Computed values

formula	case	functional	remark	energy of removal at the most favourable site found, using surface ligands where any are needed [eV]
fluorine-modified α-Al₂O₃(1-102) (1.6 O/nm² of the bare surface replaced, each by 2 F)	removal of one surface atom as AlF3(g), simulation cell with a 1.22 nm² cross-section parallel to the surface	HSE06//r2SCAN+rVV10	not checked against measurements; a rebuilt layer, which a real surface needn't reach; an upper bound	6.30
Cl-passivated Ge(111) slab, one Cl per top Ge atom, with 3.2 Cl per square nanometre adsorbed on it	removal of one surface atom as GeCl3(g), simulation cell with a 1.25 nm² cross-section parallel to the surface	RPBE//r2SCAN+rVV10	not checked against measurements; a rebuilt layer, which a real surface needn't reach; an upper bound	1.14
initially bare tetragonal SrTiO3(001), SrO-ended, after replacing 0.8 O per nm² by 2 Br each	removal of one surface atom as SrBr2(g), 1.21 nm² cell	RPBE//r2SCAN+rVV10	not checked against measurements; an upper bound	4.32
Br/Al(100) with 0.8 Br atoms nm⁻² adsorbed on the originally clean surface	removal of one surface atom as Al(g), simulation cell with a 1.27 nm² cross-section parallel to the surface	r2SCAN+rVV10	not checked against measurements; an upper bound	3.95